{"formula": "the reaction Al(N(CH3)2)F2* → Al(N(CH3)2)F* + F* on Al/Ir-terminated IrAl(110)", "xc": "harmonic transition-state theory on rev-vdW-DF2", "remark": "this method missed its lab check on barriers", "log10 of the rate constant of the forward reaction in s⁻¹ at 200 °C": 3.6, "log10 of the rate constant of the forward reaction in s⁻¹ at 300 °C": 5.3, "log10 of the rate constant of the forward reaction in s⁻¹ at 400 °C": 6.5, "log10 of the reverse reaction rate per site in s⁻¹ at unit coverages and 300 °C": 10.8, "reactive sticking coefficient at 300 °C (log10)": 0.0}
{"formula": "decomposition of chemisorbed or physisorbed CH3CO to surface-bound CH3C and O on Al/Co-terminated CoAl(110)", "xc": "harmonic transition-state theory on rev-vdW-DF2", "remark": "this method missed its lab check on barriers", "log10 of the rate constant of the forward reaction in s⁻¹ at 200 °C": 8.3, "log10 of the rate constant of the forward reaction in s⁻¹ at 300 °C": 9.1, "log10 of the rate constant of the forward reaction in s⁻¹ at 400 °C": 9.7, "log10 of the reverse reaction rate per site in s⁻¹ at unit coverages and 300 °C": 1.5}
{"formula": "dissociation of adsorbed CNH to adsorbed NH and C on the Al termination of γ-TiAl(110)", "xc": "harmonic transition-state theory on RPBE//rev-vdW-DF2", "log10 of the rate constant of the forward reaction in s⁻¹ at 200 °C": 5.4, "log10 of the rate constant of the forward reaction in s⁻¹ at 300 °C": 6.7, "log10 of the rate constant of the forward reaction in s⁻¹ at 400 °C": 7.6, "log10 of the reverse reaction rate per site in s⁻¹ at unit coverages and 300 °C": -0.9}
{"formula": "MoI4* + SiH3* → MoI3* + SiH3I* step on the (110) surface of Mo3Si with Si termination", "xc": "harmonic transition-state theory on optB88-vdW//rev-vdW-DF2", "remark": "the same calculation in rev-vdW-DF2 missed its lab check on barriers; a lower minimum lies just before the saddle; only an estimate, as no saddle converged", "log10 of the forward rate constant in s⁻¹ at 200 °C, per site at unit coverages": 1.7, "log10 of the forward rate constant in s⁻¹ at 300 °C, per site at unit coverages": 3.7, "log10 of the forward rate constant in s⁻¹ at 400 °C, per site at unit coverages": 5.1}
{"formula": "reaction HBr* → Br* + H* on Si-terminated C54-TiSi2(111) precovered with 18.4 Si per nm²", "case": "slab cell with a surface area of 1.36 nm²", "xc": "harmonic transition-state theory on optB88-vdW//rev-vdW-DF2", "remark": "the same calculation in rev-vdW-DF2 missed its lab check on clean surfaces' barriers; the surface itself rearranges; the layer rearranges into a lower form than its reference; an adsorbed state may be short-lived; the layer is metastable; a lower path, on which other bonds change too, may exist", "log10 of the rate constant of the forward reaction in s⁻¹ at 200 °C": 6.8, "log10 of the rate constant of the forward reaction in s⁻¹ at 300 °C": 7.7, "log10 of the rate constant of the forward reaction in s⁻¹ at 400 °C": 8.3, "log10 of the reverse reaction rate per site in s⁻¹ at unit coverages and 300 °C": -12.4}
{"formula": "dissociation of adsorbed NH2 into adsorbed NH and H on Ni(111)", "xc": "harmonic transition-state theory on r2SCAN+rVV10//rev-vdW-DF2", "remark": "the same calculation in rev-vdW-DF2 missed its lab check on barriers", "log10 of the rate constant of the forward reaction in s⁻¹ at 200 °C": 6.5, "log10 of the rate constant of the forward reaction in s⁻¹ at 300 °C": 7.7, "log10 of the rate constant of the forward reaction in s⁻¹ at 400 °C": 8.5, "log10 of the reverse reaction rate per site in s⁻¹ at unit coverages and 300 °C": 4.3}
{"formula": "the reaction Ni(tmeda)Cl2* + AlI2* → Ni(tmeda)Cl* + AlClI2* on Al/Ni-terminated NiAl(110)", "case": "tmeda: tetramethylethylenediamine", "xc": "harmonic transition-state theory on optB88-vdW//rev-vdW-DF2", "remark": "the same calculation in rev-vdW-DF2 missed its lab check on barriers; further bonds break past the saddle", "log10 of the forward rate constant in s⁻¹ at 200 °C, per site at unit coverages": 13.0, "log10 of the forward rate constant in s⁻¹ at 300 °C, per site at unit coverages": 13.0, "log10 of the forward rate constant in s⁻¹ at 400 °C, per site at unit coverages": 13.0}
{"formula": "surface reaction Ta(C2H4)Cl4_ads → TaCl4_ads + C2H4_ads on Al3Ta(110), Al termination", "xc": "harmonic transition-state theory on r2SCAN+rVV10//rev-vdW-DF2", "remark": "the same calculation in rev-vdW-DF2 missed its lab check on barriers", "log10 of the rate constant of the forward reaction in s⁻¹ at 200 °C": 6.3, "log10 of the rate constant of the forward reaction in s⁻¹ at 300 °C": 7.6, "log10 of the rate constant of the forward reaction in s⁻¹ at 400 °C": 8.5}
{"formula": "reaction Mo(NH3)(Cp)* → Mo(NH2)(Cp)* + H* on Mo/N-terminated β-Mo2N(001)", "xc": "harmonic transition-state theory on RPBE//rev-vdW-DF2", "log10 of the rate constant of the forward reaction in s⁻¹ at 200 °C": 10.4, "log10 of the rate constant of the forward reaction in s⁻¹ at 300 °C": 10.8, "log10 of the rate constant of the forward reaction in s⁻¹ at 400 °C": 11.0, "log10 of the reverse reaction rate per site in s⁻¹ at unit coverages and 300 °C": -0.3}
{"formula": "dissociation of adsorbed AlHCl into adsorbed AlH and Cl on Cu(111)", "xc": "harmonic transition-state theory on rev-vdW-DF2", "remark": "this method missed its lab check on barriers", "log10 of the rate constant of the forward reaction in s⁻¹ at 200 °C": 7.7, "log10 of the rate constant of the forward reaction in s⁻¹ at 300 °C": 8.6, "log10 of the rate constant of the forward reaction in s⁻¹ at 400 °C": 9.2, "log10 of the reverse reaction rate per site in s⁻¹ at unit coverages and 300 °C": 12.0}
{"formula": "the reaction Ru(EtCp)(dmpd)* + O* → Ru(cyclo[C(CHCH3)CHCHCHCH])(dmpd)* + OH* on Ru(0001) precovered with 5.0 O per nm²", "case": "1.59 nm² cell, dmpd: 2,4-dimethylpentadienyl", "xc": "harmonic transition-state theory on r2SCAN+rVV10//rev-vdW-DF2", "remark": "the same calculation in rev-vdW-DF2 missed its lab check on clean surfaces' barriers; no saddle, and the path may rise further; may be too fast, as any rise to the separated fragments isn't counted", "log10 of the forward rate constant in s⁻¹ at 200 °C, per site at unit coverages": -1.1, "log10 of the forward rate constant in s⁻¹ at 300 °C, per site at unit coverages": 1.2, "log10 of the forward rate constant in s⁻¹ at 400 °C, per site at unit coverages": 2.9}
{"formula": "adsorbed HCl + adsorbed O → adsorbed OH + adsorbed Cl over Mo(110)", "xc": "harmonic transition-state theory on r2SCAN+rVV10//rev-vdW-DF2", "remark": "the same calculation in rev-vdW-DF2 missed its lab check on barriers; no saddle, as the path falls straight to the products", "log10 of the forward rate constant in s⁻¹ at 200 °C, per site at unit coverages": 13.0, "log10 of the forward rate constant in s⁻¹ at 300 °C, per site at unit coverages": 13.0, "log10 of the forward rate constant in s⁻¹ at 400 °C, per site at unit coverages": 12.9, "log10 of the reverse reaction rate per site in s⁻¹ at unit coverages and 300 °C": 2.2}
{"formula": "decomposition of chemisorbed or physisorbed CHOH to surface-bound COH and H on Si/Ti-terminated Ti5Si3(0001)", "xc": "harmonic transition-state theory on RPBE//rev-vdW-DF2", "remark": "its magnetic state may differ from rev-vdW-DF2's; the program warned about an electronic state; the saddle is mainly another motion than the bond's breaking", "log10 of the rate constant of the forward reaction in s⁻¹ at 200 °C": 4.3, "log10 of the rate constant of the forward reaction in s⁻¹ at 300 °C": 5.9, "log10 of the rate constant of the forward reaction in s⁻¹ at 400 °C": 7.0}
{"formula": "EtCp–SiI2 bond scission in adsorbed cyclo[C(CH2CH3)(SiI2)CHCHCHCH] on Ni/Si-terminated NiSi(111) (both fragments adsorbed)", "xc": "harmonic transition-state theory on optB88-vdW//rev-vdW-DF2", "remark": "the same calculation in rev-vdW-DF2 missed its lab check on barriers", "log10 of the rate constant of the forward reaction in s⁻¹ at 200 °C": 8.3, "log10 of the rate constant of the forward reaction in s⁻¹ at 300 °C": 9.2, "log10 of the rate constant of the forward reaction in s⁻¹ at 400 °C": 9.9}
{"formula": "SiF3I* dissociation to SiF3* + I* on Si-terminated IrSi(011) (cell axes ordered b < a < c)", "xc": "harmonic transition-state theory on rev-vdW-DF2", "remark": "this method missed its lab check on barriers", "log10 of the rate constant of the forward reaction in s⁻¹ at 200 °C": 8.0, "log10 of the rate constant of the forward reaction in s⁻¹ at 300 °C": 8.8, "log10 of the rate constant of the forward reaction in s⁻¹ at 400 °C": 9.3, "log10 of the reverse reaction rate per site in s⁻¹ at unit coverages and 300 °C": -5.5, "reactive sticking coefficient at 300 °C (log10)": -4.1}
{"formula": "the reaction CH2CHCHC* → CHCHCHC* + H* on Al-terminated RuAl(100)", "xc": "harmonic transition-state theory on RPBE//rev-vdW-DF2", "log10 of the rate constant of the forward reaction in s⁻¹ at 200 °C": 1.0, "log10 of the rate constant of the forward reaction in s⁻¹ at 300 °C": 3.2, "log10 of the rate constant of the forward reaction in s⁻¹ at 400 °C": 4.7, "log10 of the reverse reaction rate per site in s⁻¹ at unit coverages and 300 °C": 5.8}
{"formula": "the reaction cyclo[CCH(O)CHCHCHCH]* → cyclo[CCCH(O)CHCHCH]* + H* on Rh(211)", "xc": "harmonic transition-state theory on RPBE//rev-vdW-DF2", "log10 of the rate constant of the forward reaction in s⁻¹ at 200 °C": 8.6, "log10 of the rate constant of the forward reaction in s⁻¹ at 300 °C": 9.4, "log10 of the rate constant of the forward reaction in s⁻¹ at 400 °C": 10.0, "log10 of the reverse reaction rate per site in s⁻¹ at unit coverages and 300 °C": 6.5}
{"formula": "CoSi(100) surface reaction SiIN(C(CH3)(NCH(CH3)2))(CH(CH3)2) → iPr-amd + SiI (Co/Si termination, all species adsorbed)", "case": "iPr-amd: N,N'-diisopropylacetamidinate", "xc": "harmonic transition-state theory on r2SCAN+rVV10//rev-vdW-DF2", "remark": "the same calculation in rev-vdW-DF2 missed its lab check on barriers; no saddle, as the path falls straight to the products; the slab's lower magnetic state isn't used", "log10 of the rate constant of the forward reaction in s⁻¹ at 200 °C": 11.0, "log10 of the rate constant of the forward reaction in s⁻¹ at 300 °C": 11.3, "log10 of the rate constant of the forward reaction in s⁻¹ at 400 °C": 11.5, "log10 of the reverse reaction rate per site in s⁻¹ at unit coverages and 300 °C": 6.7}
{"formula": "CHCHCC* dissociation to CCHCC* + H* on Si-terminated PtSi(011) (cell axes ordered b < a < c)", "xc": "harmonic transition-state theory on rev-vdW-DF2", "remark": "this method missed its lab check on barriers", "log10 of the rate constant of the forward reaction in s⁻¹ at 200 °C": -4.8, "log10 of the rate constant of the forward reaction in s⁻¹ at 300 °C": -1.7, "log10 of the rate constant of the forward reaction in s⁻¹ at 400 °C": 0.5, "log10 of the reverse reaction rate per site in s⁻¹ at unit coverages and 300 °C": 4.2}
{"formula": "SiHBr3* → SiBr3* + H* on the Si-terminated tetragonal MoSi2(112) surface", "xc": "harmonic transition-state theory on rev-vdW-DF2", "remark": "this method missed its lab check on barriers", "log10 of the rate constant of the forward reaction in s⁻¹ at 200 °C": 8.9, "log10 of the rate constant of the forward reaction in s⁻¹ at 300 °C": 9.6, "log10 of the rate constant of the forward reaction in s⁻¹ at 400 °C": 10.0, "log10 of the reverse reaction rate per site in s⁻¹ at unit coverages and 300 °C": -1.8, "reactive sticking coefficient at 300 °C (log10)": -3.2}
{"formula": "reaction Cu(hfac)2* → Cu(hfac)* + hfac* on Al-terminated θ-CuAl2(001) precovered with 3.8 CH3 per nm²", "case": "1.83 nm² cell, hfac: hexafluoroacetylacetonate", "xc": "harmonic transition-state theory on optB88-vdW//rev-vdW-DF2", "remark": "the same calculation in rev-vdW-DF2 missed its lab check on clean surfaces' barriers; the surface itself rearranges; it may split as it lands; the saddle has no imaginary mode on a rigid slab; the search may have missed a lower arrangement of the layer; may be too fast, as any rise to the separated fragments isn't counted", "log10 of the rate constant of the forward reaction in s⁻¹ at 200 °C": 10.3, "log10 of the rate constant of the forward reaction in s⁻¹ at 300 °C": 10.7, "log10 of the rate constant of the forward reaction in s⁻¹ at 400 °C": 10.9}
{"formula": "reaction EtCpH* → (EtCp)* + H* on Si-terminated CoSi2(111)", "case": "EtCpH: 1-ethylcyclopentadiene", "xc": "harmonic transition-state theory on rev-vdW-DF2", "remark": "this method missed its lab check on barriers", "log10 of the rate constant of the forward reaction in s⁻¹ at 200 °C": 7.6, "log10 of the rate constant of the forward reaction in s⁻¹ at 300 °C": 8.9, "log10 of the rate constant of the forward reaction in s⁻¹ at 400 °C": 9.8, "log10 of the reverse reaction rate per site in s⁻¹ at unit coverages and 300 °C": 7.0, "reactive sticking coefficient at 300 °C (log10)": -0.7}
{"formula": "loss of one F atom from adsorbed TiF2 to the surface, forming TiF* and F*, on Al-terminated Al3Ti(110)", "xc": "harmonic transition-state theory on r2SCAN+rVV10//rev-vdW-DF2", "remark": "the same calculation in rev-vdW-DF2 missed its lab check on barriers", "log10 of the rate constant of the forward reaction in s⁻¹ at 200 °C": 3.4, "log10 of the rate constant of the forward reaction in s⁻¹ at 300 °C": 5.2, "log10 of the rate constant of the forward reaction in s⁻¹ at 400 °C": 6.5, "log10 of the reverse reaction rate per site in s⁻¹ at unit coverages and 300 °C": 9.1}
{"formula": "dissociation of adsorbed WCl3 into adsorbed WCl2 and Cl on W(110)", "xc": "harmonic transition-state theory on r2SCAN+rVV10//rev-vdW-DF2", "remark": "the same calculation in rev-vdW-DF2 missed its lab check on barriers; the barrier may be far too high, as the path may not begin at the reactant's lowest pose; further bonds break past the saddle", "log10 of the rate constant of the forward reaction in s⁻¹ at 200 °C": 7.8, "log10 of the rate constant of the forward reaction in s⁻¹ at 300 °C": 8.7, "log10 of the rate constant of the forward reaction in s⁻¹ at 400 °C": 9.3, "log10 of the reverse reaction rate per site in s⁻¹ at unit coverages and 300 °C": 0.1}
{"formula": "dissociation of adsorbed SiHCl into adsorbed SiCl and H on Co(0001)", "xc": "harmonic transition-state theory on r2SCAN+rVV10//rev-vdW-DF2", "remark": "the same calculation in rev-vdW-DF2 missed its lab check on barriers; the path may rise further; only an estimate, as no saddle converged; further bonds break past the saddle", "log10 of the rate constant of the forward reaction in s⁻¹ at 200 °C": 10.0, "log10 of the rate constant of the forward reaction in s⁻¹ at 300 °C": 10.5, "log10 of the rate constant of the forward reaction in s⁻¹ at 400 °C": 10.9, "log10 of the reverse reaction rate per site in s⁻¹ at unit coverages and 300 °C": 6.4}
{"formula": "elementary step CH2CHCH2* + O* → CH2CCH2* + OH* on Ir(211)", "xc": "harmonic transition-state theory on optB88-vdW//rev-vdW-DF2", "remark": "the same calculation in rev-vdW-DF2 missed its lab check on barriers; a much lower path may exist", "log10 of the forward rate constant in s⁻¹ at 200 °C, per site at unit coverages": -10.4, "log10 of the forward rate constant in s⁻¹ at 300 °C, per site at unit coverages": -6.4, "log10 of the forward rate constant in s⁻¹ at 400 °C, per site at unit coverages": -3.7, "log10 of the reverse reaction rate per site in s⁻¹ at unit coverages and 300 °C": -2.1}
{"formula": "the reaction SiHCH3* → SiCH3* + H* on Si-terminated MnP-type RhSi(011) (axes b < a < c)", "xc": "harmonic transition-state theory on r2SCAN+rVV10//rev-vdW-DF2", "remark": "the same calculation in rev-vdW-DF2 missed its lab check on barriers", "log10 of the rate constant of the forward reaction in s⁻¹ at 200 °C": 9.2, "log10 of the rate constant of the forward reaction in s⁻¹ at 300 °C": 9.9, "log10 of the rate constant of the forward reaction in s⁻¹ at 400 °C": 10.3, "log10 of the reverse reaction rate per site in s⁻¹ at unit coverages and 300 °C": 9.4}
{"formula": "the reaction TiNBr3* + H* → TiNBr2* + HBr* on N/Ti-terminated TiN(100)", "xc": "harmonic transition-state theory on rev-vdW-DF2", "remark": "this method missed its lab check on barriers; freeing the products takes more than this barrier; only an estimate, as no saddle converged; a reactant or product has no intact minimum", "log10 of the forward rate constant in s⁻¹ at 200 °C, per site at unit coverages": -1.0, "log10 of the forward rate constant in s⁻¹ at 300 °C, per site at unit coverages": 1.5, "log10 of the forward rate constant in s⁻¹ at 400 °C, per site at unit coverages": 3.3}